formula & space group & case & theory & remark & result \\
\hline
scandium tantalate & Cmmm & - & SevenNet-0 (machine-learned potential) & - & average volume per atom 12.2 Å³/atom \\
Y$_4$CoNi$_3$Sn$_2$ & Cm & -0.5% (010) biaxial strain & r2SCAN & - & density of states N(E) averaged over approximately E$_F$ ± 0.2 eV 0.653 states/eV per atom; E(ε) − E(0) 0.442 meV atom⁻¹; average in-plane stress (σ$_{xx}$ + σ$_{yy}$)/2 (tensile > 0) -0.703 GPa \\
C18H18Cl2N2O2 & P-1 & -2% biaxial strain in the (010) plane & HSE06+D3(BJ) & - & computed band gap 3.79 eV \\
Cd$_2$Zn$_4$SeTe$_5$ & P3m1 & - & Stillinger-Weber (force field) & - & lowest Γ-point phonon frequency excluding acoustic modes (imaginary reported as negative) 28.10 cm⁻¹ \\
Y5AsSe4 & Immm & - & r2SCAN & - & density of states N(E) averaged over approximately E$_F$ ± 0.2 eV 0.439 states/eV per atom \\
AgFeClBr$_3$ & P1 & - & BLYP & doubtful: it includes the strain energy of another functional's geometry & ΔE$_f$ -0.76 eV per atom \\
SrCd$_2$N$_2$ & P$\bar{3}$m1 & - & vdW-DF3-opt2 & without LO-TO splitting & maximum zone-center phonon frequency (no LO-TO splitting) 349 cm⁻¹ \\
AlO & Imm2 & - & PBEsol & doubtful & effective mass of electrons 0.57 m₀ \\